First-principles data

Calculations on Mg2HgZn2Se5 (space group C2) with hybrid DFT (HSE06) yield a computed band gap of 2.3 eV.